DFT results

Compound, Space group, Functional, "Optical dielectric constant (real part, 633 nm)", Imaginary part of the dielectric function at 633 nm
CaCuSb₂, #129, DFT (r2SCAN), -4.3, 5.8